Crystal & Space group & Theory & Remark & Calculated VBM–CBM gap [eV] \\
\hline
KSrAs & P4/nmm, #129 & r²SCAN+rVV10 & - & 1.33 \\
BaPbBr2F2 & P4mm & DD-r²SCANH with spin-orbit coupling & - & 4.82 \\
DyCu2S2I & P-3m1 & r2SCAN & 4f levels left out & 1.44 \\
SrPb$_{3}$GeSe$_{5}$ & R3m, #160 & HSE06 & - & 0.96 \\
Ac2Zr3O9 & P2/c & r2SCAN & - & 4.16 \\
KCrH$_{3}$ & Pm$\bar{3}$m, #221 & HSE06 & - & 0.00 \\
Sr2CuSbI2 & R3m & r²SCAN+rVV10 & - & 0.67 \\
NaBaLuF$_{6}$ & I$\bar{4}$, #82 & HSE06 & - & 8.79 \\
SrB$_{2}$S$_{4}$ & I422, #97 & HSE06 & - & 3.54 \\
Ni$_{4}$Be$_{3}$Ge & Im$\bar{3}$m, #229 & r2SCAN & - & 0.00 \\
Pb$_{2}$TeI$_{2}$ & P$\bar{3}$m1, #164 & vdW-DF3-opt2 & - & 1.42 \\
Ag$_{3}$AuBr$_{4}$ & Pm$\bar{3}$m, #221 & r²SCAN+rVV10 & - & 0.00 \\